rev-vdW-DF2 gives subsurface interstitial B under the Si-terminated C49-TiSi2(021) surface (axes a < c < b, 1.2 B atoms/nm², most stable site 2.37 to 4.73 Å deep) (remark: this method missed its lab check on pure metals; the real surface would probably be partly covered by its own adatoms; a host atom moved far off its site) an energy of absorption per B atom from BH3 gas with release of 3/2 H2 gas (negative if exothermic) of 0.25 eV and an energy relative to adsorbed B of 1.03 eV.